When a S-for-N substitution in strontium molybdenum nitride (Sr<sub>5</sub>Mo<sub>2</sub>N<sub>7</sub>) (P-1) (on the 2i (0.47, 0.35, 0.42) site) is calculated with r2SCAN with HSE06 band edges (remark: further charges may be stable), the spectral width of the emission at T = 300 K (h⁺ capture, initial q = 0) is 0.48 eV. We ran r2SCAN with HSE06 band edges on a N-for-O substitution in CeSiO<sub>4</sub> (I4<sub>1</sub>/amd) and found that its spectral width of the emission at T = 300 K (h⁺ capture, initial q = -1) is 0.57 eV. We ran r2SCAN with HSE06 band edges on a Co-for-Y substitution in monoclinic Al<sub>2</sub>Y<sub>4</sub>O<sub>9</sub> (4e Wyckoff site, (x, y, z) = (0.28, 0.09, 0.81)) and found that its luminescence band width at 300 K for capture of an electron by the defect with charge 0 is 0.73 eV. We ran r2SCAN with HSE06 band edges on a Si-for-B substitution in Sr<sub>6</sub>YAlB<sub>6</sub>O<sub>18</sub> (R-3) and found that its spectral width of the emission at T = 300 K (h⁺ capture, initial q = -1) is 0.88 eV. When interstitial S in SrIn2S4 (Fddd) is calculated with r2SCAN+rVV10 with HSE06 band edges, the spectral width of the emission at T = 300 K (h⁺ capture, initial q = -2) is 0.47 eV. When a Mg-for-La substitution in barium lanthanum platinum oxide (BaLa<sub>2</sub>PtO<sub>5</sub>) (P4/mbm) is calculated with r2SCAN with HSE06 band edges (remark: further charges may be stable), the luminescence band width at 300 K for capture of an electron by the defect with charge 0 is 0.53 eV. We ran r2SCAN with HSE06 band edges on Cr on Ga's site in alpha-Ga4GeO8 (C2/m) (site 4i at 0.24 0 0.64) (remark: further charges may be stable) and found that its luminescence band width at 300 K for capture of an electron by the defect with charge +1 is 0.64 eV. We ran r2SCAN with HSE06 band edges on a Br-site vacancy in Ba<sub>2</sub>BO<sub>3</sub>Br (P-3m1) and found that its spectral width of the emission at T = 300 K (h⁺ capture, initial q = 0) is 0.48 eV. We ran r2SCAN with HSE06 band edges on a F-for-O substitution in GaLiSi<sub>2</sub>O<sub>6</sub> clinopyroxene (C2/c) (8f (0.13, 0.26, 0.67)) (remark: The perfect crystal gains by a distortion that a defect or a carrier set off in another calculation, so it is probably unstable at 0 K, and these numbers are for the undistorted form) and found that its spectral width of the emission at T = 300 K (h⁺ capture, initial q = 0) is 0.91 eV. We ran r2SCAN+rVV10 with HSE06 band edges on a F-for-S substitution in tungsten molybdenum sulfide (WMoS<sub>4</sub>) (Cmm2) (4e Wyckoff site, (x, y, z) = (0, 0.12, 0.33)) and found that its luminescence band width at 300 K for capture of an electron by the defect with charge +1 is 0.28 eV. When Tm on Ag's site in Ag2Ga2TeS3 (C2) is calculated with r2SCAN with HSE06 band edges (remark: further charges may be stable), the spectral width of the emission at T = 300 K (h⁺ capture, initial q = 0) is 0.42 eV. We ran r2SCAN with HSE06 band edges on antisite Zr on the Ca sublattice in calcium zirconium oxide (Ca<sub>2</sub>ZrO<sub>4</sub>) (Pbam) (remark: further charges may be stable) and found that its spectral width of the emission at T = 300 K (h⁺ capture, initial q = +1) is 0.65 eV.